Crystal	Symmetry	Functional	Closest contact distance among atoms other than hydrogen [Å]
ordered Sn0.5Ge0.25Si0.25	P21/m	DFT-r2SCAN	2.400